DFT results

crystal, space group, theory, result
Cs2SrMgAs2, P-4m2, r²SCAN+rVV10, hole mass (in the ab plane) 3.0 m_e; hole mass (along c) 1.9 m_e
ZrMnGa, Amm2, r2SCAN, mean Bader basin volume (Zr) 16.5 Å³; mean Bader basin volume (Mn) 15.8 Å³; mean Bader basin volume (Ga) 18.6 Å³
Li2ScInO4, P2/m, r2SCAN, volume 10.5 Å³ per atom
NbCuAuZn, No. 99, r2SCAN, "electrons per atom (filled shells, Zn 3d) 10; band centre from the Fermi level (filled shells, Zn 3d) -7.70 eV"
Ba2ZnMoN4, No. 59, r²SCAN with spin–orbit coupling, valence spin splitting 0.00 meV; valence spin splitting coefficient α 0.00 eV Å; conduction spin splitting 0.00 meV; conduction spin splitting coefficient α 0.00 eV Å
Y3Sb5O12, I-43m, r²SCAN shifted to the HSE06 gap, onset of direct absorption at 10 per μm 4.27 eV; direct absorption at 589 nm 0.00 per μm; efficiency of an ideal solar cell 0.5 μm thick by direct absorption 0.0 %
Np(BH4)3, No. 226, r2SCAN, energy above hull 0.0 meV/atom; cohesive energy 3.49 eV/atom; density 2.59 g/cm³; formation energy with spin-orbit coupling -0.291 eV/atom
TaCrIr2, No. 123, r2SCAN, mean Bader charge (Ta) 1.56 e; mean Bader charge (Cr) 0.90 e; mean Bader charge (Ir) -1.23 e